Computed values

Calculations on orthorhombic Dy₂IrRu₃Si₄ (C222, orthorhombic) with TASK yield a calculated band gap of 0.00 eV.
With HSE06 hybrid DFT, we obtain for tetragonal AlFeSn (I4mm, tetragonal) a calculated band gap of 0.00 eV.
Calculations on orthorhombic CdHg₄STe₄ (Imm2, orthorhombic) (on the lattice of MgHg4STe4) with HSE06 hybrid DFT yield a calculated band gap of 0.16 eV.
In experiments on NaTaO3 (orthorhombic, Pnma) at ambient pressure, the band gap is 4.1 eV (direct). With PBEsol0, we obtain for NaTaO3 (Pnma) (at 3 GPa) a calculated band gap of 4.54 eV.